DFT results

| Compound | Case | Functional | Remark | Ionisation energy (mean of both faces) [eV] | Mean electron affinity of the two faces [eV] | Calculated band-gap energy (counting any surface states) [eV] |
|---|---|---|---|---|---|---|
| free-standing (100) slab of monoclinic (P21/c) HfO2 with 6 cation layers | 27 Å² surface cell, 1 NH3 added to each of the top and bottom faces | r²SCAN+rVV10 | not checked against measurements; sensitive to the arrangement of H; the k-mesh can miss a band edge | 5.45 | 1.29 | 4.15 |